Calculated properties

formula & space group & method & remark & formation energy [eV per atom] \\
\hline
Lu2Te3 & P21/m & DFT-PBEsol & - & -1.26 \\
Mn2SrSb2 & P-3m1, trigonal & DFT-HSE06 & not the ground state; doubtful: it relaxed to a cell whose proportions differ from the given one's by over 8% & -0.68 \\
CdAuCuSiTe4 & I-4, tetragonal & N12 & - & -0.11 \\
CdP2 & Pna21, orthorhombic & DFT (LDA) & doubtful: it includes the strain energy of another functional's geometry & -0.10 \\
CoFe3B2 & Fmm2, orthorhombic & DFT-PBEsol & - & -0.37 \\
NiO2F2 & P-1, triclinic & r2SCAN+rVV10 & - & -1.18 \\
Sn3TiSSe7 & P3m1, trigonal & vdW-DF-cx & - & -0.59 \\
GaCuC4N4 & P-43m, cubic & DFT (LDA) & - & 0.36 \\
BiZnAsSe & R3m, rhombohedral & optB88-vdW & - & -0.24 \\
RuTiW4Ta4 & P-1, triclinic & PET-OMat-S (machine-learned potential) & - & -0.12 \\
Bi2Cs2O5 & P1, triclinic & DFT (LDA) & doubtful: it includes the strain energy of another functional's geometry & -1.50 \\
NbTiAl & Imma & MS-PBEl & doubtful: it includes the strain energy of another functional's geometry & -0.14 \\